Calculated properties

[PBEsol] perovskite CaTiO3 with 1 La for Ca and 1 K for Ca in 8 formula units, lowest arrangement found, stress-free, space group R3 (remark: not checked against measurements): lowest zone-center optical phonon (40-atom cell, no LO-TO splitting) = 59 cm-1, highest zone-center optical phonon (40-atom cell, no LO-TO splitting) = 808 cm-1